{"formula": "MgPtPd4", "sg": "Cmmm", "case": "(010) slab, film thickness 17.4 Å", "xc": "HISS", "remark": "doubtful: it includes the strain energy of another functional's geometry", "surface energy [J/m2]": 1.43}
{"formula": "Y4CuZn2Ga", "sg": "R-3m", "case": "(11-20) slab, film thickness 9.9 Å", "xc": "hybrid DFT (HSE06)", "remark": "doubtful: it includes the strain energy of another functional's geometry", "surface energy [J/m2]": 1.14}
{"formula": "LaIr2GeSi", "sg": "I4mm", "case": "(100) slab, film thickness 4.1 Å", "xc": "hybrid DFT (HSE06)", "remark": "doubtful: it includes the strain energy of another functional's geometry", "surface energy [J/m2]": 1.79}
{"formula": "Sc2S2Te", "sg": "Immm", "case": "(010) slab, film thickness 5.1 Å", "xc": "r2SCAN+SOC", "remark": "doubtful: it includes the strain energy of another functional's geometry", "surface energy [J/m2]": 0.36}
{"formula": "CoNiGe", "sg": "Pmc21", "case": "(110) slab, film thickness 10.0 Å", "xc": "DFT-PBEsol", "surface energy [J/m2]": 2.15}
{"formula": "Ni5Sn", "sg": "Cmmm", "case": "(100) slab, film thickness 3.7 Å", "xc": "hybrid DFT (HSE06)", "remark": "doubtful: it includes the strain energy of another functional's geometry", "surface energy [J/m2]": 1.34}
{"formula": "CaMg4Pd2", "sg": "P42/mnm", "case": "(001) slab, film thickness 6.6 Å", "xc": "DFT-PBEsol", "surface energy [J/m2]": 0.99}
{"formula": "C40 TaGe2", "case": "(11-20) slab, film thickness 4.1 Å", "xc": "PET-MAD-S 1.6 (machine-learned potential)", "surface energy [J/m2]": 1.39}
{"formula": "BaZnSe2", "sg": "Pnma", "case": "(001) slab, film thickness 22.8 Å", "xc": "vdW-DF3-opt1", "remark": "doubtful: it includes the strain energy of another functional's geometry", "surface energy [J/m2]": 0.63}
{"formula": "Sc2InAlN4", "sg": "P4/mmm", "case": "(110) surface, 4.4 Å film", "xc": "r2SCAN+D3(BJ)-ATM", "surface energy [J/m2]": 1.28}
{"formula": "Fe3Al4", "sg": "I4/mmm", "case": "(100) slab, film thickness 5.9 Å", "xc": "DFT-PBEsol", "surface energy [J/m2]": 2.41}
{"formula": "YHf5N6", "sg": "C2/m", "case": "(010) slab, film thickness 4.8 Å", "xc": "HSEsol", "remark": "doubtful: it includes the strain energy of another functional's geometry", "surface energy [J/m2]": 3.62}
{"formula": "Zr2Co2Al", "sg": "Immm", "case": "(100) slab, film thickness 4.0 Å", "xc": "DFT (LDA)", "remark": "doubtful: it includes the strain energy of another functional's geometry", "surface energy [J/m2]": 2.11}
{"formula": "PaCl4", "sg": "I41/amd", "case": "(001) slab, film thickness 5.6 Å", "xc": "MACE-MPA-0 (machine-learned potential)", "surface energy [J/m2]": 0.08}
{"formula": "Ti2GaC", "sg": "R3m", "case": "(11-20) slab, film thickness 4.6 Å", "xc": "r2SCAN+SOC", "remark": "doubtful: it includes the strain energy of another functional's geometry", "surface energy [J/m2]": 2.44}
{"formula": "Mg5CdS6", "sg": "C2/m", "case": "(010) slab, film thickness 11.1 Å", "xc": "DFT (LDA)", "remark": "doubtful: it includes the strain energy of another functional's geometry", "surface energy [J/m2]": 1.06}
{"formula": "Mo4Rh5Zn", "sg": "P4/mmm", "case": "(101) slab, film thickness 5.4 Å", "xc": "MACE-MPA-0 (machine-learned potential)", "surface energy [J/m2]": 2.32}
{"formula": "Ti2VC3", "sg": "I4/mmm", "case": "(100) slab, film thickness 9.0 Å", "xc": "hybrid DFT (HSE06)", "remark": "doubtful: it includes the strain energy of another functional's geometry", "surface energy [J/m2]": 3.68}
{"formula": "GaAl2N2P", "sg": "P3m1", "case": "(11-20) slab, film thickness 8.3 Å", "xc": "HISS", "remark": "doubtful: it includes the strain energy of another functional's geometry", "surface energy [J/m2]": 0.75}
{"formula": "Pb4Cd2Se5Te", "sg": "P-3m1", "case": "(10-10) slab, film thickness 11.0 Å", "xc": "DFT-PBEsol", "surface energy [J/m2]": 0.45}
{"formula": "Fe5Sn", "sg": "C2/m", "case": "(100) slab, film thickness 14.3 Å", "xc": "DFT-PBEsol", "surface energy [J/m2]": 2.39}
{"formula": "BaCu2P2", "sg": "P4/nmm", "case": "(100) slab, film thickness 8.5 Å", "xc": "PBEsol+D3(BJ)", "remark": "doubtful: it includes the strain energy of another functional's geometry", "surface energy [J/m2]": 1.36}
{"formula": "CdGa4Sb4S", "sg": "R3m", "case": "(11-20) slab, film thickness 8.6 Å", "xc": "DFT-PBEsol", "surface energy [J/m2]": 0.50}
{"formula": "MgPdAu6", "sg": "I4/mmm", "case": "(100) slab, film thickness 10.0 Å", "xc": "DFT-PBEsol", "surface energy [J/m2]": 1.32}